- cubic MnPd2Cu [Fm-3m]: DFT-PBEsol formation energy -0.16 eV atom⁻¹